Calculated properties

Within r²SCAN+rVV10, ScTlSnBr<sub>6</sub> (space group P312, trigonal) (+1.5% uniaxial strain along [1-100]) is found to have an elastic strain energy of 0.177 meV/atom and a uniaxial stress σ (positive in tension) of 0.116 GPa.

Within DFT (r2SCAN), Al<sub>2</sub>O<sub>3</sub> (space group R3m, rhombohedral) (+1.5% biaxial strain in the (0001) plane) is found to have an elastic strain energy of 6.922 meV/atom and an average in-plane stress (σ<sub>xx</sub> + σ<sub>yy</sub>)/2 (tensile > 0) of 8.399 GPa.

Within MACE-MPA-0 (machine-learned potential), PtNiSi (space group P3m1, trigonal) (+2.4% uniaxial strain along [1-100]) is found to have an elastic strain energy of 3.134 meV/atom and a uniaxial stress σ (positive in tension) of 2.970 GPa.

Within DFT (r2SCAN), MgSiO<sub>3</sub> post-perovskite (+1.12% shear strain between [010] and [100]) is found to have an elastic strain energy of 0.251 meV/atom and a shearing stress of 0.885 GPa.